First-principles data

compound  symmetry  functional  shear modulus [GPa]  Young's modulus [GPa]
BaYScZrO₆  #146  DFT (r2SCAN)  75  193